Task: estimate the HSE result for the N_i defect in monoclinic zirconium dioxide [P2_1/c] (charge -2, spin 1/2, about C1 symmetry, nucleus: Zr with 7 O at 2.08 to 2.40 Å and 1 N at 2.12 Å, 2.12 Å from the atom with the most spin) (remark: this charge is never the stable one; the isotropic part lacks core polarization).
Answer: b(⁹¹Zr) (axial hf coupling, A∥ = a + 2b) 0.25 MHz